At the rev-vdW-DF2 level, the transition-state structure for F diffusing into ScSi(010) (Sc termination) (axes c < a < b, the most weakly bound atom of an adsorbed layer of 10.3 F atoms/nm² (6 per cell), with the others left on the surface, between its most stable site on the surface and that up to 2.15 Å deep) (remark: the saddle leads to a state with another adatom moved) shows a maximal host-lattice displacement u_max produced jointly by all F atoms in the cell of 2.12 Å and an energy needed to deform the host lattice to accommodate all F atoms in the cell of 6.68 eV. At the rev-vdW-DF2 level, the chlorine atom adsorbed on the (100) surface of tungsten (1.2 Cl/nm², most stable site) shows a maximum host-atom displacement of 0.06 Å and a host-lattice distortion energy E_dist of 0.06 eV. According to rev-vdW-DF2, interstitially dissolved silicon just under the stepped (211) face of rhodium (Si coverage of 1.4 atoms/nm², most favorable site 2.15 to 4.3 Å beneath the surface) (remark: metastable, as a structure with a displaced host atom lies over 1 eV lower) has a maximum host-atom displacement of 0.45 Å and a host-lattice distortion energy E_dist of 3.23 eV.